formula & space group & system & functional & remark & result \\
\hline
BaSr$_{2}$Ti$_{2}$O$_{7}$ & I4/mmm & put: La, on: Sr, density: saturated, kelvin: 300, level: hse06-edges & py-sc-fermi, on r2SCAN's energies with HSE06's band edges & for the dopant alone & log₁₀ of the 300 K free-electron density in electrons per cubic centimeter 20.8; distance of the Fermi level below the conduction band edge (E$_{c}$ − E$_{F}$) at 300 K -0.16 eV \\
Bi$_{2}$GeO$_{5}$ & Cmc2$_{1}$ & put: donor, on: anion, density: saturated, kelvin: 300, level: hse06-edges & py-sc-fermi, on r2SCAN's energies with HSE06's band edges & - & log₁₀ of the 300 K free-electron density in electrons per cubic centimeter 0.40; base-10 logarithm of the donor concentration in solid solution (atoms/cm³) 18.6; distance of the Fermi level below the conduction band edge (E$_{c}$ − E$_{F}$) at 300 K 1.11 eV \\
PtHfS4 & P-3m1 & put: donor, on: anion, density: saturated, kelvin: 300, level: hse06-edges & py-sc-fermi, on r2SCAN+rVV10's energies with HSE06's band edges & - & log₁₀ of the 300 K free-electron density in electrons per cubic centimeter 18.5; base-10 logarithm of the donor concentration in solid solution (atoms/cm³) 18.5; distance of the Fermi level below the conduction band edge (E$_{c}$ − E$_{F}$) at 300 K 0.09 eV \\
Nb$_{2}$Pt$_{3}$S$_{8}$ & Pbam & put: donor, on: anion, density: saturated, kelvin: 300, level: hse06-edges & py-sc-fermi, on r2SCAN+rVV10's energies with HSE06's band edges & - & log₁₀ of the 300 K free-electron density in electrons per cubic centimeter 17.8; base-10 logarithm of the donor concentration in solid solution (atoms/cm³) 18.3; distance of the Fermi level below the conduction band edge (E$_{c}$ − E$_{F}$) at 300 K 0.09 eV \\